{"compound": "Ge,Sn-codoped polar orthorhombic ZrO2 (Pca2₁) with 6.25% Ge and 6.25% Sn on the cation sites", "system": "stress-free, one quasi-random Zr28Ge2Sn2O64 cell, single domain, axis 1 the long one and 3 along the polarization as counted from fluorite", "method": "DFT (PBEsol)", "remark": "not checked against measurements", "stiffness coefficient C11 [GPa]": 247, "stiffness coefficient C22 [GPa]": 352, "stiffness coefficient C33 [GPa]": 357, "stiffness coefficient C23 [GPa]": 124, "stiffness coefficient C13 [GPa]": 74, "stiffness coefficient C12 [GPa]": 98}